Ta2W2S7Te in P3m1, Nb substituting for W (next to 3 S and 3 Te), 1 in 8 by rVV10 => ΔE_sub -0.87 eV
Hf3ZrSe6Te2 in P2/m, neutral H interstitial, 24-atom cell, from the pure elements by MS1 (remark: doubtful: it includes the strain energy of another functional's geometry) => formation enthalpy 0.85 eV
SrPdAs in P63/mmc, Ag substituting for Pd, 1 in 8 by WC (remark: doubtful) => N(E) within ~0.4 eV of EF 0.611 states/eV per atom
Rh5Ni2 in I4/mmm, No. 139, neutral Rh vacancy (V_{Rh}) (site 2 of 3), supercell of 35 atoms by r²SCAN+rVV10 => N(E) within ~0.4 eV of EF 1.310 states/eV per atom, spin polarization near EF -16.34 %, total magnetization of the cell 13.03 Bohr magnetons, largest single-site spin moment (m_max) 0.932 Bohr magnetons